Computed values

When the band of the O-H stretch of OH bonded to Hf and two Zr (one mode per cell) at the reacting site after the step O-H* + HfCl4 → O-HfCl3* + HCl on hydroxylated m-ZrO<sub>2</sub>(001) with 7.5 bridging OH/nm² (slab model with a cell area of 1.1 nm²) is calculated with PBEsol (remark: such values missed their lab check in r2SCAN+rVV10; the product may have lower forms), the harmonic wavenumber is 3601 cm-1. When the band of the wag of AsH2 bonded to Si (one mode per cell) at the reacting site after the step AsH3(g) → AsH2* + H* (at an adatom and the nearest rest atom (bare Si and bare Si)) on clean silicon (111)-2×2 with adatoms (slab model with a cell area of 1.5 nm²) is calculated with PBEsol (remark: the product may have lower forms), the harmonic wavenumber is 530 cm-1.